ordered Mg0.75Cd0.25Te (P-43m), Hf_{Cd} defect, atomically ordered alloy; r2SCAN+rVV10 with HSE06 band edges (remark: such peaks were too low in GaN); emission peak if radiative (hole capture at charge +1): 1.25 eV